Task: estimate the a learned potential, which relaxed it where DFT didn't result for ScMn6Ga4Sn2 [P6/mmm].
Answer: MLFF-relaxed volume 15.69 Å^3/atom, MLIP formation energy of the MLIP-relaxed structure -0.247 eV per atom and MLIP E_hull (MLIP-relaxed structure) 7 meV per atom

Task: estimate the a learned potential, which relaxed it where DFT didn't result for LuNbCo2Si6 [#38].
Answer: MLFF-relaxed volume 14.72 Å^3/atom, MLIP formation energy of the MLIP-relaxed structure -0.470 eV per atom and MLIP E_hull (MLIP-relaxed structure) 118 meV per atom

Q: What does the learned potential PET-MAD, at its own relaxed structure and not DFT's give for Ca2In3 [#83]?
A: The MLFF-relaxed volume is 27.34 Å^3/atom, the MLIP formation energy of the MLIP-relaxed structure is -0.474 eV per atom and the MLIP E_hull (MLIP-relaxed structure) is 108 meV per atom.

Q: What does a learned potential, which relaxed it where DFT didn't give for BaW2O7 [I4/mmm]?
A: The MLFF-relaxed volume is 12.69 Å^3/atom, the MLIP formation energy of the MLIP-relaxed structure is -2.447 eV per atom and the MLIP E_hull (MLIP-relaxed structure) is 148 meV per atom.

Q: What does a learned potential, which relaxed it where DFT didn't give for Na6Mn5Te8 [#5]?
A: The MLFF-relaxed volume is 31.09 Å^3/atom, the MLIP formation energy of the MLIP-relaxed structure is -0.792 eV per atom and the MLIP E_hull (MLIP-relaxed structure) is 53 meV per atom.

Task: estimate the the learned potential PET-MAD, at its own relaxed structure and not DFT's result for K2Bi4O9 [#8].
Answer: MLFF-relaxed volume 15.87 Å^3/atom, MLIP formation energy of the MLIP-relaxed structure -1.256 eV per atom and MLIP E_hull (MLIP-relaxed structure) 35 meV per atom

Task: estimate the the learned potential PET-MAD, at its own relaxed structure and not DFT's result for Hf3Ta2N4 [#194].
Answer: MLFF-relaxed volume 12.23 Å^3/atom, MLIP formation energy of the MLIP-relaxed structure -1.555 eV per atom and MLIP E_hull (MLIP-relaxed structure) 41 meV per atom

Task: estimate the a learned potential, which relaxed it where DFT didn't result for Ba2Ti3O8 [#100].
Answer: MLFF-relaxed volume 16.38 Å^3/atom, MLIP formation energy of the MLIP-relaxed structure -3.293 eV per atom and MLIP E_hull (MLIP-relaxed structure) 116 meV per atom